Computed values

Q: What does DFT (r2SCAN) give for AcCd₂KF₈ in I4̄m2?
A: The theoretical lowest direct bandgap including spin-orbit interaction is 5.03 eV.

Task: estimate the r2SCAN+rVV10 result for NaK₂OI in P4/mmm.
Answer: theoretical lowest direct bandgap including spin-orbit interaction 1.72 eV

Q: What does DFT (r2SCAN) give for Na₂SnP₂O₈ in P3̄?
A: The theoretical lowest direct bandgap including spin-orbit interaction is 4.83 eV.

Task: estimate the DFT (r2SCAN) result for PaLaRa₂O₆ in Fm3̄m.
Answer: theoretical lowest direct bandgap including spin-orbit interaction 3.41 eV

Task: estimate the r2SCAN+rVV10 result for ZrAuRbTe₃ in P2₁/m.
Answer: theoretical lowest direct bandgap including spin-orbit interaction 0.18 eV

Task: estimate the DFT (r2SCAN) result for Co₂TaYSb₂ in Pmn2₁.
Answer: theoretical lowest direct bandgap including spin-orbit interaction 1.11 eV

Q: What does r2SCAN+rVV10 give for MoW₂Te₂Se₄ in P3m1?
A: The theoretical lowest direct bandgap including spin-orbit interaction is 0.33 eV.

Task: estimate the r2SCAN+rVV10 result for Ag2HfTe3 in P21/m.
Answer: theoretical lowest direct bandgap including spin-orbit interaction 0.40 eV

Q: What does DFT (r2SCAN) give for SbAsO₄ in C2/c?
A: The theoretical lowest direct bandgap including spin-orbit interaction is 3.29 eV.

Task: estimate the r2SCAN+rVV10 result for SnInTe₃ in P3̄1m.
Answer: theoretical lowest direct bandgap including spin-orbit interaction 0.51 eV

Task: estimate the r2SCAN+rVV10 result for C₃H₁₀Br₃HgN in P2₁/c.
Answer: theoretical lowest direct bandgap including spin-orbit interaction 2.97 eV

Task: estimate the r2SCAN+rVV10 result for Ra₂PoO in P4/nmm.
Answer: theoretical lowest direct bandgap including spin-orbit interaction 1.52 eV

Q: What does r2SCAN+rVV10 give for C9H10BrIO in P-1?
A: The theoretical lowest direct bandgap including spin-orbit interaction is 2.81 eV.

Q: What does DFT (r2SCAN) give for W₂YCsO₈ in P3̄m1?
A: The theoretical lowest direct bandgap including spin-orbit interaction is 5.13 eV.

In experiments on Sn3HgCs2S8 (P212121), the band gap is 2.72 eV (orthorhombic).
Q: What does r2SCAN+rVV10 give for Sn₃HgCs₂S₈ in P2₁2₁2₁?
A: The theoretical lowest direct bandgap including spin-orbit interaction is 1.98 eV.

Q: What does DFT (r2SCAN) give for W₂ScNaO₈ in P2/c?
A: The theoretical lowest direct bandgap including spin-orbit interaction is 3.72 eV.